DFT results

Crystal & Symmetry & Case & Theory & Remark & Substitution energy [eV] \\
\hline
GeSi3 & P3m1 & Ga substituting for Ge (next to 1 Ge and 3 Si), 1 in 9 & SevenNet-l3i5 (machine-learned potential) & - & 0.21 \\
SiGe & Pm & Al substituting for Si (site 4 of 4), 1 in 16 & optB88-vdW & doubtful: it includes the strain energy of another functional's geometry & 0.23 \\
ordered W0.5Mo0.5S1.75Se0.25 & No. 156 & Te-for-S substitution (Te_S) (site 2 of 7), site fraction 1/28 & PBE+D3(BJ) & - & 1.51 \\
HfTiO4 & I-4m2 & N substituting for O (next to 2 Hf and 1 Ti), 1 in 20 & PBE & - & 5.47 \\
HfZrTiN3 & P3m1 & C substituting for N (next to 3 Hf and 3 Ti), 1 in 12 & SevenNet-0 (machine-learned potential) & - & 1.51 \\
Li3PS4 & No. 42 & Ge-for-P substitution (Ge_P), biaxially strained by -0.75% in the ordered crystal's own (110) plane, 1 out of 4 & PBE & - & 1.15 \\
ordered Sc0.5Al0.5N & No. 166 & Se-for-N substitution (Se_N), site fraction 1/14 & r2SCAN & doubtful: it includes the strain energy of another functional's geometry & 4.50 \\
SnHfSe4 & No. 164 & I-for-Se substitution (I_Se) (next to 3 Hf), site fraction 1/16 & PBE+D3(BJ) & - & 0.13 \\
Al3Ga4As7 & No. 1 & Si-for-As substitution (Si_As) (site 6 of 7), site fraction 1/14 & PBE & doubtful: it includes the strain energy of another functional's geometry & 1.83 \\
AlGaInSb3 & No. 156 & Pb-for-In substitution (Pb_In), biaxially strained by +1% in the ordered crystal's own (0001) plane, 1 out of 4 & PBE & - & 0.80 \\
Si5Ge4Sn & Imm2 & Sb substituting for Ge (next to 4 Ge), 1 in 20 & r2SCAN & doubtful & 0.96 \\
Co & No. 225 & Zn on a lattice site (Zn_Co), site fraction 1/27 & PBEsol & doubtful & -0.03 \\
Si9C & R3m & B substituting for C, 1 in 4 & r2SCAN & - & -0.87 \\
Fe7Co & Im-3m & Au substituting for Co, 1 in 4 & MACE-MPA-0 (machine-learned potential) & - & 1.13 \\
VFe2N3 & No. 156 & Nb-for-vanadium substitution (Nb_V), site fraction 1/4 & PBEsol & doubtful & 0.39 \\
GeBi2Te4 & No. 166 & As-for-Te substitution (As_Te) (3-fold site), site fraction 1/16 & LDA & doubtful: it includes the strain energy of another functional's geometry & 0.73 \\
rock-salt ZrC & - & N-for-C substitution (N_C), site fraction 1/16 & PBEsol & - & -2.44 \\
fluorite-type SrCl2 & Fm-3m & S substituting for Cl, 1 in 16 & revPBE & - & 3.42 \\
Al4Ga2PAs5 & No. 8 & Sb-for-As substitution (Sb_As) (site 1 of 5), site fraction 1/15 & PET-MAD-S 1.6 (machine-learned potential) & - & 0.97 \\
TeS3 & No. 229 & I-for-Te substitution (I_Te), site fraction 1/8 & AM05 & doubtful: it includes the strain energy of another functional's geometry & 0.71 \\
AlGa2N3 & No. 186 & Hg-for-Ga substitution (Hg_Ga) (site 1 of 2), site fraction 1/12 & r2SCAN & - & 5.56 \\
InGaZnO4 & R3m & Al substituting for Ga, 1 in 4 & RPBE & doubtful: it includes the strain energy of another functional's geometry & -2.66 \\
Nb3TiHf2N6 & No. 156 & Se-for-N substitution (Se_N) (site 1 of 6), site fraction 1/24 & PET-OMAD-S (machine-learned potential) & - & 5.23 \\
GeC & No. 8 & Sb-for-Ge substitution (Sb_Ge) (site 5 of 5), site fraction 1/15 & SevenNet-l3i5 (machine-learned potential) & - & 1.39 \\